Simulation summary

Formula	Space group	Method	Net magnetic moment [μB/atom]	lab value
FePt	P$\bar{6}$m2, No. 187	DFT (r2SCAN)	1.62	FePt (L1_0, P4/mmm): saturation moment per atom = 1.7 μB (approximate value, magnetometry)